Simulation summary

Task: estimate the DFT (r2SCAN) result for GdO₂TeY (space group I4mm).
Answer: valence-band separation E_v1 − E_v2 within the VBM spin channel 0.04 eV